According to r2SCAN, La4IrSeS2 (P2/m) (-1.2% [001] uniaxial strain) has a volume of 27 Å³ per atom.

According to PBEsol+DMFT, Ta3NbW2Ru2 intermetallic (Pmm2) has a largest lasting moment of a d shell in the paramagnet of 0.062 μB, a largest instantaneous moment of a d shell of 1.708 μB and a mass enhancement of the quasiparticles of 1.063.

At the HSE06 level, Mg3Zn3S4Se2 (P3m1) shows a volume of 22 Å³ per atom.

According to PBEsol, YLuAg4O8 (yttrium lutetium silver oxide) (I-4) has a density of states within about 0.4 eV of the Fermi level of 0.525 states/eV per atom.